Q: What does DFT (r2SCAN) give for MnFe2Al (Fm-3m) (remark: not the ground state)?
A: The mass density is 6.469 g/cm^3, the mean nearest-neighbor separation is 2.527 angstrom, the unit cell dimension a is 5.836 angstrom and the mean distance between the aluminum site and the 8 closest atoms is 2.527 angstrom.
Experimentally, it has a = 5.816 Å (L21, 298 K).

Q: What does DFT (r2SCAN) give for SnGeN2 (I-42d)?
A: The mass density is 6.310 g/cm^3, the mean nearest-neighbor separation is 2.038 angstrom, the unit cell dimension a is 5.510 angstrom, the c-axis lattice parameter is 7.604 angstrom and the mean distance between the tin site and the 4 closest atoms is 2.554 angstrom.

Q: What does hybrid DFT (HSE06) give for CdZn3Te2Se2 (Pmm2)?
A: The mass density is 5.465 g/cm^3, the mean nearest-neighbor separation is 2.558 angstrom, the unit cell dimension a is 4.249 angstrom, the unit-cell parameter b is 8.567 angstrom, the c-axis lattice parameter is 6.025 angstrom and the average distance between Se and its 4 nearest neighbours is 2.550 angstrom.

Task: estimate the DFT (r2SCAN) result for Lu2ZrInO (P4/mmm).
Answer: mass density 9.810 g/cm^3, mean nearest-neighbor separation 2.477 angstrom, unit cell dimension a 4.552 angstrom, c-axis lattice parameter 4.671 angstrom and mean distance between the lutetium site and the 2 closest atoms 2.276 angstrom

Q: What does DFT (r2SCAN) give for ZnGeN2 (I-42d)?
A: The mass density is 6.065 g/cm^3, the mean nearest-neighbor separation is 1.908 angstrom, the unit cell dimension a is 4.557 angstrom, the c-axis lattice parameter is 8.755 angstrom and the mean distance between the nitrogen site and the 4 closest atoms is 1.951 angstrom.

Task: estimate the DFT (r2SCAN) result for RbIF6 (R-3m).
Answer: mass density 3.839 g/cm^3, mean nearest-neighbor separation 2.118 angstrom, unit cell dimension a 7.892 angstrom and mean distance between the iodine site and the 6 closest atoms 1.996 angstrom

Task: estimate the DFT-PBEsol result for Cu2Ni2AgAuIn4 (Cm).
Answer: mass density 9.800 g/cm^3, mean nearest-neighbor separation 2.563 angstrom, unit cell dimension a 12.90 angstrom, unit-cell parameter b 4.335 angstrom, c-axis lattice parameter 7.517 angstrom and conventional-cell β 125.6 deg

Task: estimate the DFT-PBEsol result for HfZrMn4 (F-43m) (-1% uniaxial strain along [110]).
Answer: mass density 9.898 g/cm^3, mean nearest-neighbor separation 2.566 angstrom, shortest Zr–neighbor distance in the first coordination shell 2.844 angstrom, longest Zr bond length in the first coordination shell 2.997 angstrom and average strain perpendicular to the loading direction 0.387 %

Task: estimate the r2SCAN+rVV10 result for Ni2BiPTe2 (Pm).
Answer: mass density 7.875 g/cm^3, mean nearest-neighbor separation 2.404 angstrom, average distance between P and its 3 nearest neighbours 2.258 angstrom and average distance between Bi and its 3 nearest neighbours 2.675 angstrom

Task: estimate the DFT-PBEsol result for Ba10MgCd (I4/mmm).
Answer: mass density 4.071 g/cm^3, mean nearest-neighbor separation 3.952 angstrom, unit cell dimension a 6.062 angstrom, c-axis lattice parameter 33.53 angstrom and average Ba-site bond length (first coordination sphere) 4.253 angstrom

Q: What does DFT (r2SCAN) give for LaCu (Cmcm)?
A: The mass density is 6.780 g/cm^3, the mean nearest-neighbor separation is 2.788 angstrom, the unit cell dimension a is 4.125 angstrom, the unit-cell parameter b is 10.49 angstrom, the c-axis lattice parameter is 4.584 angstrom and the mean distance between the lanthanum site and the 6 closest atoms is 3.115 angstrom.

Task: estimate the DFT-PBEsol result for BaCa8As5P (P1).
Answer: mass density 3.331 g/cm^3, mean nearest-neighbor separation 2.905 angstrom, unit cell dimension a 8.246 angstrom, unit-cell parameter b 8.263 angstrom, c-axis lattice parameter 8.700 angstrom and average distance between As and its 7 nearest neighbours 3.062 angstrom